Simulation summary

tin selenohypodiphosphate (Sn2P2Se6) (P2_1/c)
functional: a search for surface states (r2SCAN+rVV10)
theoretical energy depth to which empty surface states extend into the bandgap: 0.00 eV
theoretical extent of occupied surface states into the band gap: 0.00 eV
theoretical energy range of the band gap covered by surface states: 0.00 eV